crystal  symmetry  functional  formation energy per atom [eV/atom]
RbLiBa2Th4CO3F12  C2/m  r2SCAN+rVV10  -3.79
ZnCuAgGeSe4  I-4  HSE  -0.47
Al2GaLiO2N2  Pmc21  HSE  -1.89
Sc5Pd4Pt5ZnSn4  P3m1  r²SCAN  -0.92